r2SCAN+rVV10 gives Si replacing N (site 4 of 5) in ordered Sc₀.₇₅Ga₀.₂₅N in #47 (with 12.5% silicon) (remark: doubtful) a M_tot per cell of 0.111 μB and a maximum spin magnetic moment on a single atom of 0.037 μB.
optB88-vdW gives a (10-10) film of HfAgZn (about 13 Å thick (on the ordered crystal's own axes), with Cd for the outermost Ag) a density of states N(E) averaged over approximately EF ± 0.2 eV of 0.783 states/eV per atom.